Computed values

When Tl₂SrO₄ (Pnma, orthorhombic) is calculated with DFT (r2SCAN), the rms displacement of O along the a axis at 298 K is 0.099 Å, the O rms displacement from equilibrium along b, ⟨u_b²⟩^(1/2), at 298 K is 0.091 Å and the u_rms,∥c(O, 298 K) is 0.091 Å. When hole carriers in olivine-type Mg₂SiS₄ (Pnma, orthorhombic) is calculated with HSE06 with spin–orbit coupling, the 600 K Seebeck coefficient when doped to 1e+18 carriers per cubic centimeter is 611 μV/K, the 600 K Seebeck coefficient when doped to 1e+19 carriers per cubic centimeter is 414 μV/K, the 600 K Seebeck coefficient when doped to 1e+20 carriers per cubic centimeter is 229 μV/K and the 600 K Seebeck coefficient when doped to 1e+21 carriers per cubic centimeter is 110 μV/K. We ran r2SCAN+rVV10 on CrP₂Se₆ (R3, rhombohedral) (absolute temperature 300 K) and found that its frequency below which phonons contribute 50% of κL in 100 nm grains is 42 1/cm and its frequency below which phonons contribute 90% of κL in 100 nm grains is 107 1/cm. When Zn₄In₂O₇ (P6₃/mmc, hexagonal) is calculated with DFT (r2SCAN), the theoretical Eg is 1.13 eV. We ran DFT (r2SCAN) on Zn(IO3)2 (P21) and found that its static k value is 8.3. We ran DFT (r2SCAN) on elpasolite Cs₂NaScF₆ and found that its electron–LO-phonon coupling constant αe is 17.5 and its effective LO phonon energy ħω_LO is 41 meV. When InMoO₄ (P2₁/c, monoclinic) (absolute temperature 600 K) is calculated with r2SCAN+U, the a-axis phonon thermal conductivity κph is 2.3 W/mK, the lattice thermal conductivity along the b axis is 3.5 W/mK and the c-axis phonon thermal conductivity kph is 3.2 W/mK. When ordered In₀.₁₂₅Al₀.₈₇₅N (Cm, monoclinic) is calculated with DFT (r2SCAN) (remark: signs depend on the cell's orientation), the lattice contribution to the linear electro-optic coefficient r11 is 1.55 pm/V, the lattice contribution to the linear electro-optic coefficient r21 is -0.77 pm/V, the lattice contribution to the linear electro-optic coefficient r31 is -0.76 pm/V, the lattice contribution to the linear electro-optic coefficient r62 is -0.50 pm/V, the lattice contribution to the linear electro-optic coefficient r53 is -0.51 pm/V and the lattice contribution to the linear electro-optic coefficient r23 is -0.11 pm/V. We ran r2SCAN+rVV10 on BiSbSe₃ (Pnma, orthorhombic) and found that its rms atomic displacement of bismuth per Cartesian direction at 0 K is 0.039 Å, its rms atomic displacement of antimony per Cartesian direction at 0 K is 0.044 Å and its rms atomic displacement of selenium per Cartesian direction at 0 K is 0.047 Å. When SrCa₂S₃ (P3̄m1, trigonal) is calculated with DFT (r2SCAN), the rms atomic displacement of strontium per Cartesian direction at 298 K is 0.088 Å, the rms atomic displacement of calcium per Cartesian direction at 298 K is 0.091 Å and the rms atomic displacement of sulfur per Cartesian direction at 298 K is 0.088 Å. We ran DFT (r2SCAN) on YIn(AsO₄)₂ (I4̄m2, tetragonal) and found that its rms atomic displacement of yttrium per Cartesian direction at 298 K is 0.065 Å, its rms atomic displacement of indium per Cartesian direction at 298 K is 0.072 Å, its rms atomic displacement of arsenic per Cartesian direction at 298 K is 0.065 Å and its rms atomic displacement of oxygen per Cartesian direction at 298 K is 0.095 Å. When triclinic Sr₂V₂O₇ (absolute temperature 300 K) is calculated with DFT (r2SCAN), the intragranular κ_lat along the a axis (grain size 100 nm) is 1.0 W/mK, the intragranular κ_lat along the b axis (grain size 100 nm) is 0.95 W/mK and the c-axis lattice thermal conductivity of a single 100 nm grain is 1.1 W/mK.